{"formula": "L10 VIr", "sg": "P4/mmm", "case": "(101) surface, 13.1 Å film", "xc": "DFT-HSE06", "remark": "doubtful: it includes the strain energy of another functional's geometry", "surface energy γ [J m-2]": 2.34}
{"formula": "MoCu₂Se₄", "sg": "I4̄2m", "case": "free-standing 2D crystal, 4-layer slab", "xc": "HSE12s", "computed band gap [eV]": 1.60}
{"formula": "GeTe", "sg": "R-3m", "case": "sheet, 2 layers", "measured": "GeTe (R3m): electron affinity 4.2 eV (2e+20 carriers per cm³, from Al-Al2O3-GeTe junction, tunnelling)", "xc": "DFT (LDA)", "electron affinity χ [eV]": 4.29}
{"formula": "Zn2In3", "sg": "P4/mbm", "case": "(100) surface, 7.2 Å film", "xc": "r²SCAN+SOC", "WF [eV]": 4.23}
{"formula": "CuIr₅MoW₅", "sg": "Pm", "case": "Vac_W⁰ center (site 1 of 5), 24 atoms per supercell, pure elements as reference", "xc": "vdW-DF-C09", "remark": "doubtful: it includes the strain energy of another functional's geometry", "formation enthalpy [eV]": 3.73}
{"formula": "tantalum(IV) sulfide (TaS₂)", "case": "N_S center in a sheet, x_N = 12.5%", "xc": "DFT (LDA)", "N(E) within ~0.4 eV of E_F [states/eV per atom]": 0.365}
{"formula": "Hf₂CN", "sg": "P4/nmm", "case": "(110) slab, 11.4 Å thick layer", "xc": "DFT-PBEsol", "WF [eV]": 2.95}
{"formula": "In₂Rh₃Ti", "sg": "Cmmm", "xc": "r²SCAN+rVV10", "computed band gap [eV]": 0.00}
{"formula": "Ir₂MgO₆", "sg": "P4₂/mnm", "case": "(001) slab, 18.5 Å thick layer", "xc": "DFT-PBEsol", "WF [eV]": 5.79}
{"formula": "TiCu₂AgS₄", "sg": "I4̄2m", "case": "Cl_S center, 1 of 16 replaced", "xc": "DFT-PBEsol", "N(E) within ~0.4 eV of E_F [states/eV per atom]": 0.564}
{"formula": "Al₃NiRhIr", "sg": "P3m1", "case": "Zn_Al center (next to 3 Ir, 2 Ni and 3 Rh), 1 of 18 replaced", "xc": "DFT-r2SCAN", "N(E) within ~0.4 eV of E_F [states/eV per atom]": 0.471}
{"formula": "In₂Pd", "sg": "I4/mcm", "xc": "rSCAN", "N(E) within ~0.4 eV of E_F [states/eV per atom]": 0.398}
{"formula": "AlScGe", "sg": "Cmcm", "xc": "DFT-PBEsol", "V/N [Å3/atom]": 17.6}
{"formula": "Al₇P₄As₃", "sg": "C2", "case": "Se_P center (site 2 of 2), 1 of 8 replaced", "xc": "mBJ", "computed largest energy gap near the Fermi level [eV]": 2.202, "computed gap between the highest occupied and lowest unoccupied levels [eV]": 0.000}
{"formula": "Ga₄ZnPt₃Y₂", "sg": "P4̄m2", "case": "Zn_Y⁰ center, 30 atoms per supercell, pure elements as reference", "xc": "DFT-HSE06", "remark": "doubtful: it includes the strain energy of another functional's geometry", "formation enthalpy [eV]": 3.49}
{"formula": "ScCaB₄", "sg": "P6/mmm", "xc": "DFT-PBEsol", "N(E) within ~0.2 eV of E_F [states/eV per atom]": 0.223, "Hill shear modulus [GPa]": 152.2, "Hill-averaged Young's modulus [GPa]": 346.3, "single-crystal elastic constant C11 [GPa]": 408.8, "single-crystal elastic constant C12 [GPa]": 44.33, "single-crystal elastic constant C13 [GPa]": 51.16}
{"formula": "Co3LiGa2", "sg": "P4/mmm", "xc": "DFT-PBEsol", "V/N [Å3/atom]": 11.1}
{"formula": "A15 IrMo₃", "case": "Rh_Ir center, 1 of 8 replaced", "xc": "DFT-HSE06", "substitutional energy [eV]": 0.39}
{"formula": "Sn₂AuRh", "sg": "P3̄m1", "case": "Ni_Rh center, 1 of 9 replaced", "xc": "r²SCAN+rVV10", "N(E) within ~0.4 eV of E_F [states/eV per atom]": 0.429}
{"formula": "MoScC₂", "case": "(112̄0) thin film, around 8 Å in thickness, indices relative to the ordered structure's axes, outermost Sc exchanged for Hf", "xc": "DFT-HSE06", "N(E) within ~0.2 eV of E_F [states/eV per atom]": 0.213, "spin polarization P close to the Fermi level [%]": 91.86, "maximum site-projected spin moment [Bohr magnetons]": 0.968}
{"formula": "NdMg₂Si₂", "sg": "P4/mmm", "xc": "PBEsol+U+SOC", "N(E) within ~0.4 eV of E_F [states/eV per atom]": 0.357, "maximum site-projected spin moment [Bohr magnetons]": 2.891, "maximum magnitude of the site-projected orbital moment [Bohr magnetons]": 2.407}
{"formula": "Ti6WIr5", "sg": "Cmmm", "case": "(010) surface, 19.3 Å film", "xc": "DFT-PBEsol", "WF [eV]": 4.58}
{"formula": "SnZrBr6", "sg": "R-3", "xc": "rMS-RPBEl", "electron effective mass m* [m_e]": 0.56}
{"formula": "ordered ZnSn₀.₅Si₀.₅N₂", "sg": "Pmn2₁", "case": "Ge_Si center, 1 of 4 replaced", "xc": "DFT-PBEsol", "computed largest energy gap near the Fermi level [eV]": 1.082, "computed gap between the highest occupied and lowest unoccupied levels [eV]": 1.082}
{"formula": "Ir₃Rh", "sg": "Fmmm", "xc": "DFT-r2SCAN", "cell length a [Å]": 5.414, "b lattice parameter [Å]": 5.420, "length of lattice vector c [Å]": 7.667, "density [g/cm3]": 20.06, "⟨d_NN⟩ [Å]": 2.707, "mean Ir–neighbor distance (12 nearest neighbors) [Å]": 2.709}
{"formula": "TaCo4Ag", "sg": "F-43m", "case": "neutral Ta vacancy, 24-atom cell", "xc": "BLYP", "N(E) within ~0.4 eV of E_F [states/eV per atom]": 1.329, "spin polarization P close to the Fermi level [%]": -54.18, "net spin magnetic moment per cell [Bohr magnetons]": 17.34, "maximum site-projected spin moment [Bohr magnetons]": 1.221}
{"formula": "GaPtMg₂Sr", "case": "(100) thin film, ≈9 Å thick, Ga → Si substitution at the outermost Ga sites", "xc": "DFT-PBEsol", "remark": "doubtful", "N(E) within ~0.2 eV of E_F [states/eV per atom]": 0.621}
{"formula": "IrGe4", "sg": "P3121", "case": "Bi substituting for Ir, 1 in 6", "xc": "rev-vdW-DF2", "remark": "doubtful: it includes the strain energy of another functional's geometry", "substitutional energy [eV]": 3.00}
{"formula": "Ta₄Sr₈PN₁₁", "sg": "C2", "xc": "DFT-r2SCAN", "computed largest energy gap near the Fermi level [eV]": 2.420, "computed gap between the highest occupied and lowest unoccupied levels [eV]": 2.420}
{"formula": "SnIrCa", "sg": "P31m", "case": "Vac_Ir⁰ center (next to 3 Ca and 6 Sn), 27-atom supercell", "xc": "DFT-HSE06", "N(E) within ~0.4 eV of E_F [states/eV per atom]": 0.447}
{"formula": "Ni₃Ge", "sg": "I4/mmm", "case": "(100) slab, 5.4 Å thick layer", "xc": "DFT (LDA)", "N(E) within ~0.2 eV of E_F [states/eV per atom]": 1.176}
{"formula": "AlGa₂Sr", "sg": "Pnma", "xc": "r²SCAN+D3(BJ)-ATM", "N(E) within ~0.4 eV of E_F [states/eV per atom]": 0.265}